DFT (PBEsol) predicts that CaPdCuGa (R3m) (remark: without LO-TO splitting) has a highest zone-center phonon of 229 cm-1.
MACE-MPA-0 (machine-learned potential) gives Pt₅Sn (C2/m) (remark: without LO-TO splitting) a highest zone-center phonon of 160 cm-1.
r2SCAN meta-GGA predicts that PbSbO₂I (P2₁/m) (remark: without LO-TO splitting) has a highest zone-center phonon of 570 cm-1.
DFT (PBEsol) predicts that Sc₂S₂Te (Immm) (remark: without LO-TO splitting) has a highest zone-center phonon of 331 cm-1.
DFT (PBEsol) predicts that LaAuZnAs₂ (P3m1) (remark: without LO-TO splitting) has a highest zone-center phonon of 193 cm-1.
PET-OMat-S (machine-learned potential) gives La₅NS₄ (I4/mmm) (remark: without LO-TO splitting) a highest zone-center phonon of 277 cm-1.
DFT (PBEsol) gives MnFe3Co (Cm) (remark: without LO-TO splitting) a highest zone-center phonon of 314 cm-1.
EAM (force field) predicts that Mg2ZrTi (P4mm) (remark: doubtful: it relaxed to a cell whose proportions differ from the given one's by over 8%; without LO-TO splitting) has a highest zone-center phonon of 291 cm-1.